[RPBE + harmonic transition-state theory on rescaled rev-vdW-DF2 geometries and vibrations] diffusion of subsurface B toward the Si/Ti-terminated Ti5Si3(0001) surface, 2.1 B atoms/nm², from the most stable subsurface site within 2.15 Å of the surface to the most stable surface site (remark: not checked against measurements): log₁₀(k/s⁻¹) at 200 °C = -11.2, log₁₀(k/s⁻¹) at 300 °C = -7.0, log₁₀(k/s⁻¹) at 400 °C = -4.0
[RPBE + harmonic transition-state theory on rescaled rev-vdW-DF2 geometries and vibrations] inward diffusion of N at the stepped Mo(321) surface, the most weakly bound atom of an adsorbed layer of 10.8 N atoms/nm² (6 per cell), with the others left on the surface, from its most stable site up to 2.15 Å deep to that 2.15 to 4.3 Å deep (remark: not checked against measurements; metastable, as a structure with another adatom moved lies lower; a whole plane shifted sideways, so it may depend on the slab's size): log₁₀(k/s⁻¹) at 200 °C = -5.3, log₁₀(k/s⁻¹) at 300 °C = -2.1, log₁₀(k/s⁻¹) at 400 °C = 0.2
[rev-vdW-DF2 + harmonic transition-state theory] outward diffusion of N at the Cu(100) surface, the most weakly bound atom of an adsorbed layer of 5.1 N atoms/nm² (3 per cell), with the others left on the surface, from its most stable site 2.15 to 4.3 Å deep to that up to 2.15 Å deep (remark: not checked against measurements): log₁₀(k/s⁻¹) at 200 °C = 2.8, log₁₀(k/s⁻¹) at 300 °C = 4.6, log₁₀(k/s⁻¹) at 400 °C = 5.9
[BEEF-vdW + harmonic transition-state theory on rescaled rev-vdW-DF2 geometries and vibrations] outward diffusion of O at the Si-terminated C49-TiSi2(021) surface, axes a < c < b, 1.2 O atoms/nm², from its most stable site 2.37 to 4.73 Å deep to that up to 2.37 Å deep (remark: not checked against measurements; the real surface would probably be partly covered by its own adatoms): log₁₀(k/s⁻¹) at 200 °C = 8.6, log₁₀(k/s⁻¹) at 300 °C = 9.4, log₁₀(k/s⁻¹) at 400 °C = 9.9
[RPBE + harmonic transition-state theory on rescaled rev-vdW-DF2 geometries and vibrations] outward diffusion of H at the ferromagnetic Co(0001) surface, the most weakly bound atom of an adsorbed layer of 10.5 H atoms/nm² (5 per cell), with the others left on the surface, from its most stable site up to 2.15 Å deep to that on the surface, no tunneling (remark: not checked against measurements): log₁₀(k/s⁻¹) at 200 °C = 11.0, log₁₀(k/s⁻¹) at 300 °C = 11.4, log₁₀(k/s⁻¹) at 400 °C = 11.6